La2FeCoO6 (C2/c, monoclinic) by PET-OMat-S (machine-learned potential) => volume 11.9 Å³ per atom
Mg2SnGeO6 (R3, rhombohedral) by LAK => calculated band gap 4.22 eV
ZrTi3Si4 (Cc) by r2SCAN => density of states within about 0.4 eV of the Fermi level 0.362 states/eV per atom
ZrTaSiGe (Pmm2) by BLYP (remark: doubtful: it includes the strain energy of another functional's geometry) => formation energy -0.10 eV per atom
WMoS2Se2 (P3m1) by GFN1-xTB (tight binding) (remark: doubtful: it relaxed to a cell whose proportions differ from the given one's by over 8%) => shear modulus (Hill average) 31.39 GPa, Young's modulus (Hill average) 79.23 GPa, elastic constant C11 165.9 GPa, elastic constant C12 30.70 GPa, elastic constant C13 11.17 GPa
SnGeSTe (Cm, monoclinic), uniaxially strained by -3% along [010], zero transverse strain by mBJ => calculated smallest direct gap 0.665 eV
antiperovskite ZnCo3C, opposite spins on successive (111) layers by PBEsol => net magnetic moment 0.00 μB per atom
Mo2SSe3 (Imm2, orthorhombic), -1% (010) biaxial strain by LDA (remark: doubtful) => mean electron effective mass 0.49 electron masses
Pb3ZrTi2O9 (Pm, monoclinic) by PBE => volume 14.4 Å³ per atom
Pt5NiGe2Si (Pm, monoclinic) by MACE-MPA-0 (machine-learned potential) => bulk modulus 176 GPa
BeSeO4 (I-4) by LAK (remark: without LO-TO splitting) => highest zone-center phonon frequency 893 cm⁻¹
KGe3P3 (Pmc21, orthorhombic), -1.2% (001) biaxial strain by LDA => lattice constant a 3.570 Å, lattice constant b 8.808 Å, lattice constant c 10.47 Å, density 3.530 g/cm³, mean distance to the nearest neighbour 2.446 Å, shortest distance from Ge to its first shell of neighbours 2.307 Å
TiSiC2 (P63mc, hexagonal) by HSE06 => calculated smallest direct gap 1.714 eV
hcp Co (P63/mmc) by PBEsol (remark: doubtful) => mean Fermi velocity 3.609 10⁵ m/s
Sc5AlN6 (P31m), on the lattice of Ga5AlN6 by PBE (remark: without LO-TO splitting) => highest zone-center phonon frequency 798 cm⁻¹
SiMoN2H4 (Amm2, orthorhombic) by HSE06@PBE => calculated band gap 2.60 eV
Cr3SnO8 (C2/m, monoclinic), external pressure of 9 GPa by PBEsol => longest distance from Sn to its first shell of neighbours 2.039 Å, change in volume -3.602 %
Hg3PSb (Pmm2) by PBEsol => formation energy 0.25 eV per atom
TiTaRuCo (Pmmm, orthorhombic) by PET-OMat-S (machine-learned potential) => volume 14.8 Å³ per atom
Ge3Sn (P-4m2) by GFN1-xTB (tight binding) => volume 26.2 Å³ per atom
trigonal Se (P3221), +6.75% shear strain between [1-100] and [0001] by PET-MAD-S 1.6+D3(BJ) (machine-learned potential) (remark: doubtful: it relaxed to a cell whose proportions differ from the given one's by over 8%) => energy relative to the unstrained cell 5.607 meV/atom, shear stress 0.924 GPa
B4PAs2Sb (R3m, rhombohedral) by PBEsol => volume 14.2 Å³ per atom
Fe9PtSn2 (Cmmm, orthorhombic) by PBEsol => formation energy 0.02 eV per atom
SnGe (R3m, rhombohedral), +1% (0001) biaxial strain by PBEsol => strain normal to the (0001) plane -0.577 %